Calculated properties

C (Fd-3m), (110) surface, 7.5 Å film, hydrogen-capped / GGA-PBE / γ (relative to bulk and molecular H$_2$): -0.807 J/m2
ordered Si$_{0.5}$Ge$_{0.5}$(100) surface (Imm2), 5.9-Å-thick slab passivated with hydrogen / PET-OMat-S (machine-learned potential) / γ (relative to bulk and molecular H$_2$): 0.160 J/m2